Simulation summary

In the lab, MoO2Cl2 (phase not stated) shows a density of 3.31 g/cm³ (290 K). r2SCAN+D4 predicts that monoclinic MoO2Cl2 (Cc) has a D_calc of 3.12 g/cm3 and an E_hull (compound itself excluded from the hull) of -41 meV per atom. r2SCAN meta-GGA gives trigonal SrSi2B2O8 (P-3) a D_calc of 3.28 g/cm3 and a cohesive energy E_c of 6.54 eV atom⁻¹. r2SCAN+rVV10 predicts that cubic RhLaSe (F-43m) has a D_calc of 7.80 g/cm3, an E_hull (compound itself excluded from the hull) of 278 meV per atom and a cohesive energy E_c of 5.52 eV atom⁻¹. r2SCAN meta-GGA predicts that monoclinic Ni3Ca2Ba2C5 (C2/m) has a D_calc of 4.55 g/cm3, an E_hull (compound itself excluded from the hull) of 9 meV per atom, a cohesive energy E_c of 5.23 eV atom⁻¹ and a DOS at E_F of 0.16 per eV per atom. DFT (PBEsol) gives tetragonal TaGaSr2O6 (I4/m) a D_calc of 7.12 g/cm3. DFT (PBEsol) predicts that hexagonal ZnY2Si3 (P-6m2) has a D_calc of 4.90 g/cm3 and a DOS at E_F of 0.15 per eV per atom. r2SCAN meta-GGA gives MnPdSi (P-62m) a D_calc of 7.34 g/cm3, an E_hull (compound itself excluded from the hull) of 1 meV per atom, a cohesive energy E_c of 4.53 eV atom⁻¹ and a DOS at E_F of 0.22 per eV per atom. r2SCAN+rVV10 gives orthorhombic GaThH (Cmcm) a D_calc of 9.70 g/cm3, a cohesive energy E_c of 4.63 eV atom⁻¹ and a DOS at E_F of 0.202 per eV per atom. r2SCAN+rVV10 predicts that monoclinic Cd3AgRbTe4 (Cm) has a D_calc of 5.57 g/cm3, an E_hull (compound itself excluded from the hull) of 43 meV per atom and a cohesive energy E_c of 2.56 eV atom⁻¹. r2SCAN meta-GGA gives tetragonal MoTa (P4/nmm) a D_calc of 13.79 g/cm3, an E_hull (compound itself excluded from the hull) of 15 meV per atom, a cohesive energy E_c of 6.98 eV atom⁻¹ and a DOS at E_F of 0.66 per eV per atom. r2SCAN meta-GGA gives orthorhombic YBC (Cmcm) a D_calc of 4.76 g/cm3, an E_hull (compound itself excluded from the hull) of 55 meV per atom, a cohesive energy E_c of 6.53 eV atom⁻¹ and a DOS at E_F of 0.19 per eV per atom. r2SCAN meta-GGA predicts that orthorhombic SnAlF5 (Immm) has a D_calc of 3.85 g/cm3, an E_hull (compound itself excluded from the hull) of 95 meV per atom and a cohesive energy E_c of 4.75 eV atom⁻¹. Measurements on BPS4 (I222) find a density of 1.98 g/cm³ (α, orthorhombic, experimental, not X-ray). rev-vdW-DF2 predicts that orthorhombic BPS4 (I222) has a D_calc of 2.18 g/cm3 and an E_hull (compound itself excluded from the hull) of -11 meV per atom. When TiPbO3 (P4mm) is measured, the density is 7.9 g/cm³ (single crystal). r2SCAN+rVV10 gives rhombohedral TiPbO3 (R3m) a D_calc of 8.14 g/cm3, an E_hull (compound itself excluded from the hull) of 6 meV per atom and a cohesive energy E_c of 5.91 eV atom⁻¹. r2SCAN+rVV10 predicts that monoclinic HfI2 (P21/m) has a D_calc of 7.48 g/cm3, an E_hull (compound itself excluded from the hull) of 47 meV per atom and a cohesive energy E_c of 4.04 eV atom⁻¹. r2SCAN meta-GGA gives rhombohedral Al2Cd3Ag12Mg3 (R3) a D_calc of 8.13 g/cm3, an E_hull (compound itself excluded from the hull) of 17 meV per atom, a cohesive energy E_c of 2.60 eV atom⁻¹ and a DOS at E_F of 0.21 per eV per atom. Measurements on Cu2SiSe3 (β, monoclinic, Cc) find a density of 5.237 g/cm³ (X-ray density). r2SCAN meta-GGA predicts that orthorhombic Cu2SiSe3 (Imm2) has a D_calc of 5.24 g/cm3, an E_hull (compound itself excluded from the hull) of 25 meV per atom and a cohesive energy E_c of 3.69 eV atom⁻¹. r2SCAN meta-GGA predicts that rhombohedral V2Cu3Li3Se8 (R3m) has a D_calc of 4.00 g/cm3, an E_hull (compound itself excluded from the hull) of 18 meV per atom and a cohesive energy E_c of 3.71 eV atom⁻¹. r2SCAN meta-GGA predicts that tetragonal Ru3NiLi2Si2 (P-4m2) has a D_calc of 7.75 g/cm3, an E_hull (compound itself excluded from the hull) of 47 meV per atom, a cohesive energy E_c of 4.91 eV atom⁻¹ and a DOS at E_F of 0.72 per eV per atom. r2SCAN meta-GGA predicts that cubic GaNaK2H6 (Fm-3m) has a D_calc of 2.25 g/cm3, an E_hull (compound itself excluded from the hull) of 50 meV per atom and a cohesive energy E_c of 2.18 eV atom⁻¹. r2SCAN meta-GGA gives Th2Re3Tc (P63/mmc) a D_calc of 15.82 g/cm3, an E_hull (compound itself excluded from the hull) of -17 meV per atom, a cohesive energy E_c of 6.91 eV atom⁻¹ and a DOS at E_F of 0.77 per eV per atom. r2SCAN+rVV10 predicts that monoclinic K8B2O8 (C2/m) has a D_calc of 2.42 g/cm3, an E_hull (compound itself excluded from the hull) of 48 meV per atom and a cohesive energy E_c of 4.27 eV atom⁻¹. r2SCAN+U predicts that cubic AlNaCs2Cl6 (Fm-3m) has a D_calc of 3.22 g/cm3 and an E_hull (compound itself excluded from the hull) of 7 meV per atom. r2SCAN meta-GGA predicts that LuYAg2 (Fm-3m) has a D_calc of 8.66 g/cm3, an E_hull (compound itself excluded from the hull) of 3 meV per atom, a cohesive energy E_c of 3.86 eV atom⁻¹ and a DOS at E_F of 0.59 per eV per atom.